Simulation summary

We ran r2SCAN+rVV10 on a film of tetragonal ZrO2(101) on HfS2 monolayer (remark: an idealized interface; this method failed its lab check) and found that its reciprocal of the frozen-ion interface capacitance per unit area is 6.6 m²/F and its additional equivalent oxide thickness (EOT) with clamped ions is 2.3 Å. When a film of cubic CaF2(111) on cubic Ni(111) is calculated with r2SCAN+rVV10 (remark: an idealized interface; this method failed its lab check), the reciprocal of the frozen-ion interface capacitance per unit area is 0.3 m²/F and the additional equivalent oxide thickness (EOT) with clamped ions is 0.1 Å. When a film of orthorhombic PbZrO3(001) (distorted by relaxation) on cubic Pd(100) is calculated with r2SCAN+rVV10 (remark: an idealized interface; this method failed its lab check), the reciprocal of the frozen-ion interface capacitance per unit area is -0.9 m²/F and the additional equivalent oxide thickness (EOT) with clamped ions is -0.3 Å. We ran r2SCAN+rVV10 on a film of orthorhombic Si2CN4(100) on cubic Pd(111) (remark: an idealized interface; this method failed its lab check) and found that its reciprocal of the frozen-ion interface capacitance per unit area is -4.0 m²/F and its additional equivalent oxide thickness (EOT) with clamped ions is -1.4 Å. We ran r2SCAN+rVV10 on a film of cubic LaAlO3(110) on cubic CoSi2(110) (remark: an idealized interface; this method failed its lab check) and found that its reciprocal of the frozen-ion interface capacitance per unit area is 0.2 m²/F and its additional equivalent oxide thickness (EOT) with clamped ions is 0.1 Å. When a film of epitaxial SrHfO3 on Ge(100), with 0 added O atoms is calculated with r2SCAN+rVV10 (remark: an idealized interface; not checked against measurements), the reciprocal of the frozen-ion interface capacitance per unit area is 8.9 m²/F and the additional equivalent oxide thickness (EOT) with clamped ions is 3.1 Å. We ran r2SCAN+rVV10 on a film of cubic BN(110) on tetragonal RuO2(100) (remark: an idealized interface; this method failed its lab check) and found that its reciprocal of the frozen-ion interface capacitance per unit area is -2.6 m²/F and its additional equivalent oxide thickness (EOT) with clamped ions is -0.9 Å. When a film of tetragonal ZrO2(101) on WS2 monolayer is calculated with r2SCAN+rVV10 (remark: an idealized interface; this method failed its lab check), the reciprocal of the frozen-ion interface capacitance per unit area is 10.5 m²/F and the additional equivalent oxide thickness (EOT) with clamped ions is 3.6 Å.